Calculated properties

With PBEsol on rescaled r2SCAN geometries, we obtain for a free-standing [100] nanowire (d = 0.46 nm) of niobium (No. 229) (temperature 300 K, axial current flow, 3 atoms in the 1D unit cell) (remark: not checked against measurements; functionals differ widely on its moments) a ballistic conductance G_b of 3.75 G₀, a Sharvin conductance per unit cross section G_Sh/A of 1.80 ×10¹⁵ S/m², a ratio of ballistic conductance per cross-sectional area to that of the bulk of 0.910 and a bulk-normalized conductivity (CRTA, same τ as bulk) of 0.813.

With HSE06 (partly with r2SCAN force constants) + T-matrix, we obtain for Zn on C's site in C (Fd-3m) (charge -2) (remark: not checked against measurements; from a small supercell, whose images affect the defect strongly) a lowest resonant phonon-scattering frequency, sharp or broad, from the scattering phase shifts of 8.1 THz.

With DFT (PBEsol), we obtain for the band of the Al-O stretch of O bonded to three Al and Hf (mixed with the Al-O stretch of OH bonded to Al; one mode per cell) at the reacting site after the step O-H* + HfCl4 → O-HfCl3* + HCl on hydroxyl-covered α-Al₂O₃(11̄02) with terminal OH at 4.1/nm² and bridge-bonded OH at 4.1/nm² (1.2 nm² surface cell) (remark: not checked against measurements; the product may have lower forms; less sure, as it couples to atoms that were held; rough, from few k-points) an infrared intensity per cell, sum of the two in-plane polarizations of 430 km/mol.

With HSE06 on r2SCAN geometries, we obtain for an In atom (bonded to 5 O; to 6 O without the defect; 2.83 Å from the defect) at interstitial H (charge +1; as a hydroxyl; nearest metals In at 2.5 Å, In at 2.6 Å, In at 2.7 Å, In at 2.8 Å and In at 3.0 Å) in amorphous In2O3 (remark: such values missed their lab check, which had only other elements; a learned potential made the glass) a quadrupole coupling constant C_Q of ¹¹⁵In of -385 MHz.

With r2SCAN-D4/SMD//B3LYP-D4, we obtain for HF₂⁻-mediated Ti–O bond scission in the TiO₂ model cluster Ti(OH)F₂-OTi(OH)₃ in water (3 extra explicit H2O, [etchant] = 1 M, incoming ligand coordinates to the metal first) (remark: this method missed its lab check; the change with temperature is unreliable; the metal has fewer neighbors than in many solids, so may react far more easily than its film; the metal may hold too few waters; ωB97M-V's barriers on metals are below measured ones; forms with a further bridge, which can be much lower, were left out) a common logarithm of the transition-state theory (TST) rate per bond per second in 1 molar etchant at 80 °C of 4.1.

With HSE06 hybrid DFT, we obtain for an Si₂=N• dangling bond with added H near the polar-face Si₃N₄/GaN interface (interface 1, GaN (0001) (Ga face)/amorphous Si₃N₄, d = 5.3 Å into the Si₃N₄) (remark: one site in one model; a lower structure may be missing; not checked against measurements) a H binding energy (positive if bound) relative to interstitial H 1.8 Å into amorphous Si₃N₄, Fermi level at mid-gap of GaN of 0.12 eV and a hydrogen binding energy relative to the interstitial 1.8 Å inside amorphous Si₃N₄, with the Fermi level at the GaN conduction band minimum (positive if bound) of 0.67 eV.

With PBEsol on HSE06 geometries, we obtain for the (Zr_Y + F_O) complex in cubic yttrium oxide (No. 206) (charge +1, spin 1/2, on the Y site with 6 O at a mean 2.28 Å, about C1 symmetry, nucleus: Zr with 5 O at 2.06 to 2.25 Å, part of the defect and with the most spin) a spin-up minus spin-down electron count in the atom's Voronoi cell of 0.411 electrons.

Calculations on the Re_Ga defect in alpha-gallium nitride (charge +1, spin 1/2, about Cs symmetry, nucleus: Ga with 4 N at 1.94 to 1.97 Å, 3.34 Å from the atom with the most spin) with PBEsol on HSE06 geometries yield a ⁶⁹Ga quadrupole coupling constant of -4.02 MHz and a spin-up minus spin-down electron count in the atom's Voronoi cell of 0.003 electrons.

Calculations on charge-compensated La-doped tetragonal ZrO₂ (P42/nmc) with La on 12.5% of cation sites and vacancies on 3.12% of O sites (in-plane cell vectors of the polar phase's (001) plane scaled by +2% biaxial strain, own orientation of lowest energy, one special quasi-random Zr₂₈La₄O₆₂ cell) with r2SCAN+rVV10 (remark: the tetragonal cell is distorted, and is tetragonal only on average) yield a mean La charge state from Bader partitioning, positive for electron loss of 2.15 e.

Calculations on the Ti-C pair (Ti on Al's site and interstitial C) in RuAl (Pm-3m) (CsCl type structure, 108-site supercell) with PBEsol on rescaled r2SCAN geometries (remark: not checked against measurements) yield a binding energy E_b in the most energetically favorable arrangement identified (positive values indicate attraction) of 0.083 eV.

With r2SCAN with semicore states, we obtain for an O atom (bonded to 2 In and 1 Ga at 1.85 to 2.09 Å) in amorphous indium-gallium oxide (1:2 In:Ga) (quenched, defect-free, sample ID 7) (remark: such values missed their lab check; a learned potential made the glass) a ¹⁷O quadrupolar coupling constant C_Q of 4.96 MHz.

Calculations on gaseous Zn(SiH3)2 (name: bis(silyl)zinc) with binary-encounter-Bethe (BEB) theory on G0W0 levels//ωB97X-D3(BJ) (remark: not checked against measurements) yield an electron impact energy at maximum σ_ion of 60 eV.

With PBE0-D3(BJ) on r2SCAN+rVV10 geometries, we obtain for the reaction S-S + NH3 → S-NH2 + H-S of one molecule with one S-S bond in non-crystalline GeS₂ (at one typical 2.06 Å bond, attacked S bonded to 1 S and 1 Ge, leaving S bonded to 1 S and 1 Ge at 94° to the bond) (remark: a learned potential made the glass) a calculated E_LUMO − E_HOMO at Γ for the starting cell without the molecule of 2.72 eV, a calculated reactant-state energy gap of the cell at the Gamma point (molecule alongside) of 2.84 eV and a calculated cell bandgap at the Γ point after the reaction of 2.87 eV.

With rev-vdW-DF2, we obtain for the surface reaction SiH₄(ads) → SiH₃(ads) + H(ads) on Co/Si-terminated CoSi(100) initially covered with PF₃ at 4.3 per nm² (supercell area of 1.17 nm²) (remark: this method missed its lab check on clean surfaces' barriers; the clean surface's value is doubtful) a transition-state destabilization relative to the clean surface, both energies referenced to the gas (positive = less stable) of 0.07 eV.

With r2SCAN meta-GGA, we obtain for the (v_Cu + Cl_O) complex in cuprous oxide (No. 224) (energetically preferred configuration in each charge state) (remark: not checked against measurements) an ε(0/-) − E_v of 0.78 eV, a shift per unit pressure of the (0/-1) defect level measured from the valence band edge, E_T − E_V of -43 meV/GPa and a shift per unit pressure of the (0/-1) trap depth measured from the conduction band edge, E_C − E_T of 61 meV/GPa.

Calculations on an isolated 0.61 nm thick (110) slab of intermetallic Mo₃Al (No. 223) (7-atomic-layer slab, Mo-terminated on both sides, unrelaxed spacing of 0.87 Å to the subsurface Al layer) with r2SCAN meta-GGA (remark: this method missed its lab check on elements' work functions; magnetic here, unlike the bulk, perhaps spuriously) yield a Φ of 3.79 eV.

With PBEsol ΔSCF on r2SCAN+rVV10 geometries, we obtain for an O atom (bonded to C and Si) of intact adsorbed (3-aminopropyl)triethoxysilane on uncovered (0001) face of ruthenium (at a coverage of 0.63/nm²) (remark: its lab check passed, but had no case like this; the hole is probably overscreened in this small cell; a charge-transfer final state, so the main line may lie higher) an O 1s binding energy (referenced to the Fermi level, calibrated to one measured line) of 533.28 eV.

With RPBE on r2SCAN geometries, we obtain for potassium diffusion by exchange with a vacancy in intermetallic ScAl (No. 221) (occupying the Al lattice site, associated with a missing Al atom) (remark: the same calculation in r2SCAN missed its lab check; the whole cell distorts, so it may depend on the cell's size) an activation energy for diffusion with a frozen-in vacancy concentration of 2.07 eV.

Calculations on F on As's site in InAl3As4 (P-43m) (an ordered alloy) with r2SCAN with HSE06 band edges (remark: a charge may not be stable) yield an ε(0/-) − E_v of 1.99 eV, an E_c − ε(0/-) of 0.16 eV, an ε(-/2-) − E_v of 2.00 eV and an E_c − ε(-/2-) of 0.15 eV.

Calculations on OH⁻-mediated Ge–Si bond scission in the SiGe model cluster GeH₂(SiH₃)-SiH₃ in water (1 M etchant, +4 explicit H2O, direct reaction, no adduct formed) with ωB97M-V/C-PCM//B3LYP-D4 (remark: this method missed its lab check) yield a complexation free energy at 25 °C (reactant complex minus separated reactants) of 40.2 kJ/mol, a G_rel of the intermediate after bond scission and attachment of a new group to the center (25 °C, reference: separated reactants) of 105.1 kJ/mol, a G_rel of the 2nd TS (H transfer, 25 °C, reference: reactants at infinite separation) of 120.6 kJ/mol and a G(product complex) − G(separated reactants) at 25 °C of 29.6 kJ/mol.

Calculations on the gas-phase ligand exchange Rh(EtCp)(CO)2 + AlH3 → RhH(CO)2 + AlH2(EtCp) with ωB97M-V//ωB97X-D3(BJ) (remark: not checked against measurements) yield a ΔH of reaction at 298 K of 86.1 kJ/mol, a Gibbs free energy of reaction at 100 °C and 1 bar of 67.6 kJ/mol, a Gibbs free energy of reaction at 200 °C and 1 bar of 62.2 kJ/mol, a Gibbs free energy of reaction at 300 °C and 1 bar of 56.6 kJ/mol and a Gibbs free energy of reaction at 400 °C and 1 bar of 51.0 kJ/mol.

Calculations on a surface O atom (bonded to 2 Hf, and to N of the adsorbate; 2.2 Å below the adsorbate-free surface's top heavy atom) beside intact adsorbed NH on non-crystalline HfO₂ carrying 6.7 OH per nm² of surface (at a coverage of 0.84/nm²) with HSE06 ΔSCF on r2SCAN+rVV10 geometries (remark: its lab check passed, but had no case like this; one small patch, and a learned potential made the glass; a bond of the surface opens) yield an E_B(O 1s) (adsorbate-free surface E_vac = 0, calibrated to one experimental line) of 536.03 eV and an E_B(O 1s) − E_B(substrate O 1s) of 1.68 eV.

With r2SCAN+rVV10, we obtain for a stepped W(110) surface with a single In adatom at a close-packed step (remark: this method missed its lab check on barriers; the slab's magnetism may be an artefact) an energy barrier for adatom hops across the upper terrace of 0.284 eV, an edge-diffusion activation barrier at the lower step edge (hop mechanism) of 0.288 eV, an energy barrier for an adatom at the upper step edge to hop down to the lower terrace of 0.508 eV and an Ehrlich-Schwoebel (ES) barrier, hopping mechanism, as descent saddle minus terrace saddle of 0.285 eV.

With r2SCAN-D4/SMD//B3LYP-D4, we obtain for the aqueous cleavage of the Ge-N bond of GeF3-NH2 (a cluster model of the oxidised surface of a nitride of Ge) by OH⁻ (3 further explicit waters, etchant at 1 mol/L, associative path) (remark: this method missed its lab check; the change with temperature is unreliable) a common logarithm of the transition-state theory (TST) rate per bond per second in 1 molar etchant at 80 °C of 5.7.